Computed values

| Crystal | Symmetry | Method | Remark | Energy of formation [eV/atom] |
|---|---|---|---|---|
| YBiGaN3 | No. 156 | PBE | doubtful: it includes the strain energy of another functional's geometry | -0.2 |
| Ta5N6 | No. 193 | vdW-DF-C09 | doubtful: it includes the strain energy of another functional's geometry | -1.6 |